Simulation summary

Within r²SCAN+SOC, C1 La1 N2 O2 Y1 (P3m1) is found to have a spin splitting ΔE_VB of 24 meV and a spin splitting Δ_CB of 39 meV.